r2SCAN with HSE06 band edges predicts that a Fe<sub>Y</sub> center in trigonal YOF (remark: the carriers may be the host's own; a charge may not be stable; this method missed its lab check) has a most positive stable charge state of 3 e.
DFT-HSE06 predicts that Li on Mg's site in MgZnO2 (Pmc21) (an ordered alloy) (remark: a lower state may be missing; a further charge may be stable; not checked against measurements) has a most positive stable charge state of 1 e and a lowest stable defect charge state of -1 e.